DFT results

PET-OMat-S (machine-learned potential) gives SnGeSi4N8 (Pm) an elastic Debye temperature of 633.8 K.
DFT-PBEsol gives AlBNP (P3m1) ((0001) plane strained biaxially by -2%) a lattice constant a of 3.092 Å, a lattice constant c of 5.339 Å, a density of 3.110 g/cm³, a mean distance to the nearest neighbour of 1.751 Å, a shortest distance from B to its first shell of neighbours of 1.590 Å and a longest distance from B to its first shell of neighbours of 1.590 Å.
PET-OMat-S (machine-learned potential) gives Zr3Sn3N8 (R-3m) an elastic constant C44 of 74.87 GPa, a Poisson's ratio (Hill average) of 0.291, a longitudinal speed of sound in a polycrystal of 6.660 km/s, a transverse speed of sound in a polycrystal of 3.615 km/s and an elastic Debye temperature of 500.6 K.
rev-vdW-DF2 predicts that WZrTe4 (P-6m2) (lattice fixed to that of WMoTe4) has a density of states within about 0.2 eV of the Fermi level of 0.497 states/eV per atom.
DFT-PBE predicts that KSrTiBiO6 (F-43m) has a calculated band gap of 0.62 eV.
rev-vdW-DF2 predicts that CdSnO2 (P4mm) has a formation energy of -1.12 eV per atom.
DFT-PBEsol gives Al2NP (P3m1) (remark: without LO-TO splitting) a highest zone-center phonon frequency of 644 cm⁻¹.
PBE+D3 predicts that CaCdHg6S8 (P-42m) (at 8 GPa) has a calculated smallest direct gap of 0.414 eV.
optB86b-vdW gives Ge2Si5C5 (P3m1) (pressurized to 1 GPa) a calculated band gap of 0.00 eV.
DFT-PBEsol gives TiMoN2 (P-6) ((0001) plane strained biaxially by +3%) a volume of 10.7 Å³ per atom.
DFT-PBE predicts that HfZrTi2O8 (P2) has a volume of 13.0 Å³ per atom.
DFT-PBEsol gives Ga3AlP4 (P3m1) a calculated smallest direct gap of 1.369 eV.